Computed values

(111)-oriented polar orthorhombic Hf₀.₅Zr₀.₅O₂ (space group Pca2_1) between short-circuited (0001)-oriented ruthenium electrodes, 6 cation planes thick, ordered alloy, hcp Ru strained to fit the film, abrupt single-domain model, polarization counted from cubic fluorite, with 1/2 O removed for each outermost cation at its top interface; LDA on r²SCAN+rVV10 geometries (remark: not checked against measurements; such voltages were far off in lab checks, mostly with the wrong sign); built-in voltage (Φ_Bn,top − Φ_Bn,bottom)/q at D = 0 -0.24 V